Simulation summary

[a model fitted to full electron-phonon transport (PBEsol, on bands fitted to HSE06's, with spin-orbit coupling)] cadmium beryllium sulfide Cd3BeS4 (I-42m, #121): best power factor with holes, as a mean over directions, by a model fitted to full matrix elements = 8.1 μW/(cm K²)
[r2SCAN] Fe3Co2 intermetallic (R-3m, #166), (01-15) surface plane: surface energy = 2.64 J/m2